{"compound": "Si–O bond cleavage in Si(OH)3-OTi(OH)3 (titanium silicate cluster model) by H3PO4 in aqueous solution", "system": "plus 3 explicit H2O, etchant conc. 1 M, proceeding associatively", "method": "LC-ωPBE-D3(BJ)/SMD//B3LYP-D4", "remark": "this method missed its lab check; the change with temperature is unreliable; the metal has fewer neighbors than in many solids, so may react far more easily than its film; the metal may hold too few waters; forms with a further bridge, which can be much lower, were left out", "log10 of the Eyring rate per bond in s⁻¹ (80 °C, 1 mol/L of etchant)": 4.9, "log10 of the Eyring rate per bond in s⁻¹ (160 °C, 1 mol/L of etchant)": 4.6}
{"compound": "hydrolytic cleavage of the Si-C linkage of SiF3-CH2Cl by H3O⁺(aq) (cluster model, low-k film as deposited or plasma-treated)", "system": "plus 3 explicit H2O, etchant conc. 1 M, proceeding associatively", "method": "r2SCAN-D4/SMD//B3LYP-D4", "remark": "this method missed its lab check; the change with temperature is unreliable; probably too high, as the hydronium must stay beside the bond", "log10 of the Eyring rate per bond in s⁻¹ (80 °C, 1 mol/L of etchant)": -12.4, "log10 of the Eyring rate per bond in s⁻¹ (160 °C, 1 mol/L of etchant)": -9.7}